Simulation summary

DFT (PBEsol) predicts that In2GaN3 (space group P-3m1) (biaxially strained by +1% in the (0001) plane) has a lattice constant a of 3.221 Å, a lattice constant c of 7.803 Å, a density of 8.085 g/cm³, a mean distance to the nearest neighbour of 2.246 Å, a shortest distance from N to its first shell of neighbours of 2.190 Å and a longest distance from N to its first shell of neighbours of 2.320 Å.
r2SCAN+D3(BJ) gives ordered PtSe1.2Te0.8 (space group P3m1) (uniaxially strained by +2.25% along [11-20]) a lattice constant a of 3.878 Å, a lattice constant c of 25.15 Å, a density of 9.793 g/cm³, a mean distance to the nearest neighbour of 2.579 Å, a shortest distance from Pt to its first shell of neighbours of 2.540 Å and a longest distance from Pt to its first shell of neighbours of 2.655 Å.
MACE-MPA-0 (machine-learned potential) gives Co2C (space group Pnnm) a lowest optical phonon at the zone centre (negative if imaginary) of 89.69 cm⁻¹.
B3LYP+SOC predicts that Ag2CdSiSe4 (space group I-42m) (uniaxially strained by +0.5% along [001]) has a volume of 27.4 Å³ per atom.
DFT (r2SCAN) predicts that D022 NbAl3 (space group I4/mmm) (biaxially strained by -1.6% in the (110) plane) has a strain normal to the (110) plane of 0.435 %.
MACE-MPA-0 (machine-learned potential) gives TiPtPd2 (space group P4/mmm) a shear modulus (Hill average) of 97.56 GPa, a Young's modulus (Hill average) of 253.0 GPa, an elastic constant C11 of 315.7 GPa, an elastic constant C12 of 160.2 GPa, an elastic constant C13 of 154.8 GPa and an elastic constant C33 of 294.9 GPa.
SevenNet-l3i5 (machine-learned potential) predicts that HfYB4 (space group Pmmm) has a bulk modulus of 210 GPa.
HSE03 gives Lu6Al2O (space group Fm-3m) a bulk modulus of 69 GPa.
AM05 predicts that SrCaPt3Zn (space group R3m) (under 5 GPa) has a density of states within about 0.2 eV of the Fermi level of 0.272 states/eV per atom.
SCAN predicts that BaCaCu4Si4 (space group Cmmm) (fixed BaCaAu4Si4 cell) has a density of states within about 0.2 eV of the Fermi level of 0.376 states/eV per atom.
vdW-DF3-opt1 gives MgCu3B (space group Pm-3m) (remark: without LO-TO splitting) a highest zone-center phonon frequency of 642 cm⁻¹.
DFT (PBEsol) gives InAl2N3 (space group P-3m1) (under 6 GPa) a volume of 9.5 Å³ per atom.
hybrid DFT (HSE06) predicts that Rb2CaMgF6 (space group Fm-3m) (under 3 GPa) has a lattice constant a of 8.408 Å, a density of 3.903 g/cm³, a mean distance to the nearest neighbour of 2.207 Å, a shortest distance from Mg to its first shell of neighbours of 1.985 Å, a longest distance from Mg to its first shell of neighbours of 1.985 Å and a change in volume of -4.384 %.
PET-OMAD-S+D3(BJ) (machine-learned potential) predicts that HgZn4SSe4 (space group I-4m2) has a formation energy of -0.55 eV per atom.
DFT (r2SCAN) predicts that MoN2 (space group P-6m2) (+1.5% biaxial strain in the (0001) plane) has a strain normal to the (0001) plane of -0.554 %.
MACE-MPA-0 (machine-learned potential) gives Ca2Cu2PAs (space group P-6m2) (uniaxially strained by -0.8% along [1-100]) (remark: without LO-TO splitting) a highest zone-center phonon frequency of 256 cm⁻¹.
hybrid DFT (HSE06) gives AlBN2 (space group R3m) (+2.25% shear, axes [1-100] and [0001]) a calculated band gap of 4.12 eV.
DFT-LDA predicts that Na2Li2BaP2 (space group R-3m) has a volume of 21.0 Å³ per atom.
r2SCAN+D3(BJ) predicts that LuScCu2O4 (space group P-3m1) (remark: doubtful) has a hole mass (harmonic mean over directions) of 4.926 m_e.
EAM (force field) gives Ta2FeCoNi4 (space group Cmmm) (remark: without LO-TO splitting) a highest zone-center phonon frequency of 300 cm⁻¹.
B3LYP gives MgZnO2 (space group P4/mmm) a calculated band gap of 3.84 eV. In the lab, Mg0.5Zn0.5O (alloy) shows a band gap of 4.5 eV (film, metastable solid solution).
DFT (PBEsol) predicts that In2Ti2O7 (space group C2/m) (-1% biaxial strain in the (001) plane) (remark: without LO-TO splitting) has a highest zone-center phonon frequency of 876 cm⁻¹.
PET-MAD-S 1.6 (machine-learned potential) gives CsNaSeF6 (space group P312) a volume of 20.2 Å³ per atom.
MACE-MPA-0 (machine-learned potential) predicts that ScTiPd4Al2 (space group P4/mmm) has a volume of 15.9 Å³ per atom.